silicon-I, substitutional zinc dopant complexed with a substitutional arsenic dopant, charge 0, spin 1/2, about Cs symmetry, nucleus: Si with 4 Si at 2.35 to 2.36 Å, 3.81 Å from the atom with the most spin, mean of 2 alike, the lower in isotropic coupling's size of 2 such / r2SCAN on HSE06 geometries / atomic spin population (Voronoi partitioning) 0.016 electrons